- wurtzite GaSb in P6_3mc, tellurium dopant on an antimony site, 12.5% Te: PBE lattice constant a 4.413 Å, lattice constant c 7.239 Å, mean distance from the doped site to its 4 nearest neighbours 2.798 Å, change in volume per atom 1.677 %
- SiS2, gallium dopant on a silicon site in a sheet, 1 in 8: PBE lattice constant a 5.995 Å, lattice constant b 7.935 Å, height between the outermost atoms 3.437 Å, mean distance from the doped site to its 4 nearest neighbours 2.308 Å, change in area per atom -1.214 %
- HfPtS2Se2 in Imm2: PBE lattice constant a 7.400 Å, lattice constant b 7.534 Å, lattice constant c 9.944 Å, density 7.136 g/cm³, mean distance to the nearest neighbour 2.484 Å, shortest distance between two atoms 2.449 Å
- TiVO4 in Cmmm: PBE lattice constant a 6.518 Å, lattice constant b 6.578 Å, lattice constant c 2.906 Å, density 4.340 g/cm³, mean distance to the nearest neighbour 1.937 Å, shortest distance between two atoms 1.928 Å